Simulation summary

When CsI (No. 225) is calculated with GGA-PBEsol, the calculated band gap is 3.9 eV. As measured, CsI (Pm-3m) has a band gap of 6.4 eV.
When defect chalcopyrite ZnGa2Se4 (I-4) is calculated with HSE06@PBE, the calculated smallest direct gap is 2.412 eV. When it is measured, the band gap is 2.2 eV (defect chalcopyrite, 298 K, approximate).